{"compound": "C12H12N2O4", "space_group": "Cc", "method": "r2SCAN+rVV10", "average QTAIM atomic volume of C [Å³]": 9.0, "average QTAIM atomic volume of H [Å³]": 5.0, "average QTAIM atomic volume of O [Å³]": 17.5, "average QTAIM atomic volume of N [Å³]": 13.3}
{"compound": "euclase (BeAlSiO4(OH))", "method": "DFT (r2SCAN)", "energy spacing of the two uppermost valence bands [eV]": 0.00}
{"compound": "SnWF5", "space_group": "C2/c", "method": "r2SCAN+U", "main component V_zz of the EFG tensor at Sn [×10²¹ V/m²]": -15.2, "η of the EFG at Sn": 0.63, "main component V_zz of the EFG tensor at W [×10²¹ V/m²]": -10.1, "η of the EFG at W": 0.45}
{"compound": "Pu5Pt3", "space_group": "P6_3/mcm", "method": "DFT (r2SCAN)", "maximum sphere-projected spin moment [μ_B]": 5.06, "stabilization energy of the best altermagnetic state over the best competing magnetic state [meV per magnetic atom]": -91}
{"compound": "TlCu3S2", "space_group": "C2/m", "method": "r2SCAN shifted to the HSE06 gap", "n_∞": 3.18, "clamped-ion dielectric permittivity ε(∞)": 10.1, "real refractive index (589 nm)": 3.79, "birefringence in the long-wavelength limit": 0.136, "589 nm birefringence": 0.193, "lowest photon energy with direct absorption coefficient α_dir ≥ 1 μm⁻¹ [eV]": 1.42}
{"compound": "ordered Sr0.75Ca0.25Zn", "space_group": "P4/mmm", "method": "DFT (r2SCAN)", "C11 [GPa]": 49.5, "C12 [GPa]": 19.6, "C13 [GPa]": 19.1, "C33 [GPa]": 51.7, "C44 [GPa]": 21.5, "C66 [GPa]": 24.8}
{"compound": "La2MgMoO6", "space_group": "P2_1/c", "method": "r2SCAN+U", "K/μ": 2.17, "longitudinal elastic wave velocity (v_l) [km/s]": 6.24, "shear sound velocity [km/s]": 3.34, "average elastic wave velocity v_m [km/s]": 3.73, "T_D [K]": 475, "minimum lattice thermal conductivity [W/mK]": 1.3}
{"compound": "Li2PbZrF8", "space_group": "I-4", "method": "DFT (r2SCAN)", "m_h (∥ ab) [m_e]": 16, "effective hole mass along the crystallographic c axis [m_e]": 4.0}
{"compound": "Cs2MgZn2Se4", "space_group": "C2/m", "method": "r2SCAN+rVV10 shifted to the HSE06 gap", "n_∞": 2.26, "clamped-ion dielectric permittivity ε(∞)": 5.09, "real refractive index (589 nm)": 2.37, "birefringence in the long-wavelength limit": 0.066, "589 nm birefringence": 0.080, "Abbe coefficient": 15}
{"compound": "AgPd2Se4", "space_group": "Fd-3m", "method": "DFT (r2SCAN)", "450 nm reflectance [%]": 52, "550 nm reflectance [%]": 48, "633 nm reflectance [%]": 53, "650 nm reflectance [%]": 52}
{"compound": "La4RuPt", "space_group": "C2/c", "method": "DFT (r2SCAN)", "avg. Im ε_inter for λ from 800 to 2500 nm": 30}
{"compound": "CaScZn2", "space_group": "P4/mmm", "method": "DFT (r2SCAN)", "450 nm reflectance [%]": 48, "550 nm reflectance [%]": 48, "633 nm reflectance [%]": 49, "650 nm reflectance [%]": 51}